Compound & Symmetry & Theory & Remark & Result \\
\hline
Ba4As2Te & I-42d & r²SCAN & - & formation energy -1.60 eV per atom \\
(100) TlHo₃(AsO₄)₄ surface & P4̄m2 & r²SCAN+rVV10 & 4f levels left out & semi-local DFT ionization potential (IP) 8.28 eV; electron affinity χ from a semilocal functional 5.56 eV \\